Computed values

* RhPdZnGa (P4mm), (110) facet, 12.9 Å thick film: HSE12 (remark: doubtful: it includes the strain energy of another functional's geometry) surface energy 1.4 J/m²
* Rb2RuCl5Br (I4mm), (100) facet, 10.6 Å thick film: SevenNet-0 (machine-learned potential) surface energy 0.1 J/m²